DFT results

| compound | functional | remark | work of separation (WoS) [J/m²] |
|---|---|---|---|
| tetragonal Hf3Si2 (110)/orthorhombic BaZnF4 (010) | r²SCAN+rVV10 | this method failed a lab check: work of separation | 1.33 |